Simulation summary

Al6As2PSb3 (space group P31m) was studied in HSE06 hybrid DFT, where its theoretical widest gap near the Fermi level equals 1.124 eV and its theoretical gap between filled and empty levels equals 1.124 eV.

Within SevenNet-0+D3(BJ) (machine-learned potential), a neutral vacancy on the Al sublattice (next to 3 As and 1 Sb) in ordered AlAs0.5Sb0.5 (space group P3m1) (36-atom cell, from the pure elements) is found to have a formation energy of 1.74 eV.

Within GGA-PBEsol, a neutral vacancy on the Al sublattice (site 2 of 4) in TiMoAl4 (space group Amm2) (under -1% of biaxial strain in the (010) plane (on the ordered crystal's own axes), 36-atom cell, from the pure elements) is found to have a formation energy of 1.54 eV.

A (11-20) film of BaSn5 (about 8 Å thick, with Pb for the outermost Sn) was studied in r2SCAN meta-GGA, where its work function equals 3.61 eV.